{"compound": "a single Mo adatom on Co(0001) with Cu in a quarter of its top layer", "method": "transition-state theory on RPBE", "remark": "not checked against measurements; functionals disagree on its spin; the added element's arrangement is assumed", "hop frequency per pathway in the easiest direction at 25 °C [s⁻¹]": 0.00023, "hop frequency per pathway in the easiest direction at 100 °C [s⁻¹]": 0.46, "hop frequency per pathway in the easiest direction at 250 °C [s⁻¹]": 2700, "hop frequency per pathway in the easiest direction at 400 °C [s⁻¹]": 320000}
{"compound": "gas-phase abstraction Ir(MeCp)(chd) + H → Ir(cyclo[CH2CHCHCHCHCH])(MeCp) + H2", "system": "chd: 1,3-cyclohexadiene", "method": "PBE0-D3(BJ)//ωB97X-D3(BJ)", "remark": "the same calculation in ωB97M-V missed its lab check on transition metals' reaction enthalpies", "Δ_rH(298 K) [kJ/mol]": -54.3}
{"compound": "F transfer from adsorbed SiF3N(CH3)2 to the Mo/Si-terminated tetragonal MoSi2(110) surface to give SiF2N(CH3)2* and F*", "method": "harmonic transition-state theory on RPBE//rev-vdW-DF2", "remark": "DFT didn't follow the whole path; the reactant is unbound in this method, so this means little", "log10 of the forward rate constant in s⁻¹ at 200 °C": 5.7, "log10 of the forward rate constant in s⁻¹ at 300 °C": 6.8, "log10 of the forward rate constant in s⁻¹ at 400 °C": 7.6}
{"compound": "an adlayer of CN on Ir(211)", "system": "1.09 nm² cell", "method": "rev-vdW-DF2", "remark": "the surface itself rearranges; may be far too high, as forms that rebuild the surface were set aside", "mean formation energy per adsorbate at 16.4 per nm², referenced to CH4(g), NH3(g) and H2(g) [eV]": 3.36}
{"compound": "GaMe3 adsorbed on β-Si3N4(0001) with 6.0 NH2 and 6.0 NH per nm²", "system": "coverage 0.67 per nm², intact", "method": "HSE06-D3//r²SCAN+rVV10", "remark": "not checked against measurements", "electronic adsorption energy ΔE_ads, exothermic negative [eV]": -1.14}
{"compound": "hydroxylated m-ZrO2(-111) with 4.5 bridging OH/nm²", "system": "H2 adsorbed on a full inhibitor layer of butanal (bound by butanal + H* → C4H9O*; 3.0 per nm²), 1.33 nm² supercell, gas pressure 10 Pa", "method": "transition-state theory on optB88-vdW//r²SCAN+rVV10", "remark": "r2SCAN+rVV10 missed its lab check on layers' densities and losses; the reference surface relaxed to a lower form", "log10 θ_eq of the intact molecule at 250 °C, neglecting reactions": -7.8}
{"compound": "aqueous species Ga(C7H3NO4)(H2O)3⁺", "system": "octahedral, singlet, ligand bound by 2 carboxyl O and 1 ring N; ligand, in any protonation state: dipicolinate", "method": "B3LYP-D4/C-PCM with no outer waters", "O-H bond distance (most positive H) [Å]": 0.974, "zero-point energy [kJ/mol]": 453.9, "coordination number of Ga": 6}
{"compound": "low-density a-InGaZnO4 model with ρ = 5.24 g·cm⁻³", "system": "O atom (bonded to 3 Ga at 1.85 to 1.86 Å), undefected host, quenched structure no. 3", "method": "r2SCAN", "remark": "such values missed their lab check; a learned potential made the glass", "¹⁷O QCC (C_Q) [MHz]": 5.35, "electric field gradient asymmetry parameter": 0.21}
{"compound": "ZnO (wurtzite), Na content 8.33% and In content 8.33% of cation sites", "system": "fully relaxed Zn40Na4In4O48 supercell, one special quasi-random structure", "method": "HSE06", "remark": "not checked against measurements", "open-circuit longitudinal sound velocity along the c axis [km/s]": 5.92}
{"compound": "CH3C(C)NCHC(ads) → CH2C(C)NCHC(ads) + H(ads) on the Ni(111) surface", "method": "RPBE//rev-vdW-DF2", "intrinsic activation energy of the surface step, from the adsorbed reactant [eV]": 1.68}
{"compound": "surface step NH3* + Cl* ⟶ NH2* + HCl* on Al3Ti(110) terminated by Al", "method": "rev-vdW-DF2", "N-H bond length in the transition state (breaking bond) [Å]": 1.73, "hydrogen-chlorine distance in the activated complex (bond being formed) [Å]": 1.38, "imaginary frequency of the transition state (magnitude, rigid slab) [cm-1]": 278, "q_Bader(ads) at the TS [e]": -0.87, "ZPE correction to the forward barrier [eV]": -0.15}
{"compound": "hydrogen-terminated Si(001)-2×1 surface, in-plane strain +3.0% (positive = tensile)", "system": "reaction H* + H* → H2(g) (recombinative desorption; both atoms leave one Si atom) with both atoms from the first of two neighbouring top atoms that aren't dimerised (SiH-H and SiH-H), 2.51 nm² simulation cell", "method": "rev-vdW-DF2//r²SCAN+rVV10", "remark": "not checked against measurements", "E_rxn to fully separated products [eV]": 1.59, "reaction energy to the adsorbed products, before desorption [eV]": 1.72}
{"compound": "Al(C2H5)F(ads) → Al(C2H5)(ads) + F(ads) on IrAl(110) with mixed Al/Ir termination", "method": "harmonic transition-state theory on RPBE//rev-vdW-DF2", "log10 of the forward rate constant in s⁻¹ at 200 °C": 4.9, "log10 of the forward rate constant in s⁻¹ at 300 °C": 6.4, "log10 of the forward rate constant in s⁻¹ at 400 °C": 7.4, "common logarithm of the rate constant of the back reaction in s⁻¹ per site, at 300 °C and unit coverages": 11.6}
{"compound": "metal-insulator-metal stack (amorphous SiO2, W(110) electrodes, O excess of 1.8 atoms/nm²)", "system": "W atom (bonded to 14 W at 2.72 to 3.17 Å; 4.4 Å into the electrode from the electrode's outer plane) in a stack", "method": "r2SCAN", "remark": "one small model of the interface; the stack has a lower, rebuilt form", "topological (Bader) charge of W in the ground state [e]": 0.01}
{"compound": "transformation of HF plus SiF2(GeH3)2 into SiF3(GeH3) plus GeH4 under aqueous conditions", "system": "purely implicit solvation in pure water, undissociated molecules at 1 M", "method": "ωB97M-V/SMD//B3LYP-D4", "remark": "checked against only a few measurements; the continuum hydrates HF too weakly", "change in Gibbs energy on reaction at 25 °C [kJ/mol]": -140.5, "change in electronic energy on reaction [kJ/mol]": -133.1}
{"compound": "Al(N(CH3)2)2I adsorbed on Al/Sc-terminated Al3Sc(111)", "method": "RPBE//rev-vdW-DF2", "remark": "the same calculation in rev-vdW-DF2 missed its lab check; some starts fell apart, so it may be short-lived", "adsorbate binding energy (negative = attractive) [eV]": -0.58, "ΔE_f (vs. Al(s), CH4(g), NH3(g), HI(g), H2(g)) [eV]": 2.72}
{"compound": "gas-phase reaction NH3 + Si(OCH3)(OSiH3)3 → CH3OH + Si(NH2)(OSiH3)3", "system": "second reactant: a molecular model of a methoxy group; surface modeled: silica", "method": "r²SCAN-D4//ωB97X-D3(BJ)", "remark": "not checked against measurements", "Δ_rH(298 K) [kJ/mol]": 50.2}
{"compound": "hydrogen interstitial (H_i) in amorphous In-Zn oxide with In:Zn = 5:1", "system": "N = 174 atoms, sample 1", "method": "HSE06 (relaxed in HSE06)", "remark": "a learned potential made the glass; not checked against measurements; the RPA puts such levels lower in energy", "E_CBM − ε(+1/-1) for the lowest-energy site at each q (hydride only at q = -1) [eV]": -1.18, "E_C − ε(+1/-1) with each charge state at its lowest-energy site [eV]": -0.78}
{"compound": "wurtzite Al0.75Sc0.25N with Zr on 6.25% of the cation sites and compensating vacancies on 2.08% of the cation sites", "system": "(0001) film at 0% biaxial strain, one quasi-random Al32Sc12Zr3N48 cell", "method": "LDA", "remark": "the same calculation in r2SCAN+rVV10 missed its lab check", "in-plane optical dielectric constant (perpendicular to c)": 5.44, "ion-clamped dielectric constant parallel to c": 5.81}
{"compound": "gas-phase dissociation BH2Ph⁻ → BH2⁻ + Ph", "method": "ωB97M-V//ωB97X-D3(BJ)", "remark": "not checked against measurements; a ground state's spin is unsure", "ΔE_diss(0 K) [eV]": 5.38}
{"compound": "cobalt monosilicide", "space_group": "No. 198", "system": "(100) facet, outer planes as cut: Co/Si/CoSi/Co at depths of 0.0/0.1/0.9/2.2 Å", "method": "r²SCAN+rVV10//rev-vdW-DF2", "remark": "not checked against measurements", "surface energy per unit area [J m⁻²]": 2.33}
{"compound": "gaseous Cu(OMe)", "system": "name: methoxocopper", "method": "ωB97M-V//ωB97X-D3(BJ)", "remark": "not checked against measurements", "ionisation energy (vertical) [eV]": 8.46, "IP_ad [eV]": 8.27, "EA (vertical) [eV]": 0.92, "adiabatic electron affinity (AEA) [eV]": 1.00, "anion vertical electron detachment energy (VEDE) [eV]": 1.09}
{"compound": "amorphous Al2O3 with 7.2 OH per nm²", "system": "Si atom (bonded to 4 I, and to O of the surface) of intact adsorbed SiI4, coverage 0.90 per nm²", "method": "PBEsol ΔSCF on r²SCAN+rVV10 geometries", "remark": "not checked against measurements; one small patch, and a learned potential made the glass; the surface is metastable, as it has a lower form; at best metastable, as a reacted form is lower", "Si 2p3/2 BE shift from Si with 4 bonded I neighbors in SiI4 vapor [eV]": -1.75}
{"compound": "RuO(OH)(ads) → RuO2(ads) + H(ads) on the Ru(10-11) surface", "method": "optB88-vdW//rev-vdW-DF2", "remark": "this method puts whole depositions too far uphill", "ΔE_r (each adsorbed species calculated separately) [eV]": -0.27}